Computed values

N occupying the oxygen site in amorphous 1:3:2 In-Ga-Zn oxide (O site with Ga–O = 1.84 Å, Zn–O = 1.88 Å and In–O = 2.22 Å before defect formation) was studied in HISS (remark: a learned potential made the glass; not checked against measurements, and a related check on crystals missed; a single hole may be bound too weakly; one site in one model), where its effective correlation energy U equals 0.55 eV.
Within HSE06 on r2SCAN+rVV10 geometries, Cr-substituted AlN in the rocksalt structure (Cr cation-site fraction 41.7%) (zero pressure, one Al₂₈Cr₂₀N₄₈ SQS) (remark: this method missed its lab check; an electronic state is unsure) is found to have a calculated band gap (counting any defect levels) of 2.0 eV.
Ti:HfO₂ in the antipolar Pbca phase, 6.25 cation% Ti (Hf₃₀Ti₂O₆₄ SQS supercell, one configuration, matched to the polar phase's (001) plane at +3% biaxial strain, own lowest-energy orientation) was studied in r2SCAN+rVV10 (remark: not checked against measurements), where its shortest edge of the pseudocubic cell equals 4.857 Å, its middle edge of the pseudocubic cell equals 5.148 Å and its longest edge of the pseudocubic cell equals 5.379 Å.
SiHMe3 adsorbed on bare NiAl(110) (non-dissociative adsorption, θ = 1.08 nm⁻²) was studied in r2SCAN+rVV10, where its deformation energy of the surface equals 0.11 eV, its deformation energy of the adsorbate equals 0.06 eV, its interaction energy of the deformed adsorbate and surface equals -0.73 eV and its nonlocal dispersion term of the adsorption energy equals -0.34 eV.
Within RPBE//rev-vdW-DF2, SiH2I2 adsorbed on Si-terminated CoSi2(111) precovered with 16.1 Si per nm² (1.12 nm² cell) (remark: the same calculation in rev-vdW-DF2 missed its lab check on clean surfaces) is found to have an adsorption energy (negative if bound) of 0.24 eV and a change in adsorption energy from the clean surface (positive if weaker) of 0.01 eV.
Within r²SCAN, Al on N's site in a stack of amorphous HfO2 between TiN(111) electrodes with 5.2 more O per nm² (in the electrode's outer plane at interface 1, at a site bonded to 6 Ti, 8.6×10¹³ per cm²) (remark: one site in one model; the defect moves or rebonds away from this site) is found to have a length of the Al atom's shortest bond, to N of 1.94 Å and a Bader charge of the Al atom of 0.84 e.
Within r2SCAN+rVV10, the reaction MoO2Cl2 → MoOCl2* + O* on Ru(0001) at full monolayer H* coverage on fcc sites (cell footprint 1.01 nm²) (remark: this method missed its lab check on barriers) is found to have an activation barrier (from the adsorbed state) of 0.93 eV and a transition-state energy (relative to the separated reactants) of 0.45 eV.
An O vacancy (charge 0; 4.6 Å into the amorphous SiO2 from the interface; nearest its centre are Si at 1.2 Å, Si at 1.3 Å and O at 2.2 Å) in a stack of o-phase Hf₀.₅Zr₀.₅O₂(100) on an amorphous SiO₂ layer was studied in PBEsol on HSE06 geometries (remark: atoms' shifts narrowly missed their lab check; one small model of the interface; the alloy is an ordered stand-in), where its initial-state O 1s binding-energy shift caused by the defect (one atom 2.5 Å from the defect's centre, the higher in value of 2 sorts there) equals 0.15 eV, its initial-state Si 2p binding-energy shift caused by the defect (one atom 3.4 Å from the defect's centre) equals 0.00 eV, its initial-state O 1s binding-energy shift caused by the defect (one atom 3.5 Å from the defect's centre) equals 0.03 eV, its initial-state Si 2p binding-energy shift caused by the defect (one atom 3.6 Å from the defect's centre) equals 0.06 eV, its initial-state O 1s binding-energy shift caused by the defect (mean over 2 atoms 3.8 Å from the defect's centre) equals -0.02 eV and its initial-state Si 2p binding-energy shift caused by the defect (one atom 3.9 Å from the defect's centre, the lower in value of 2 sorts there) equals 0.11 eV.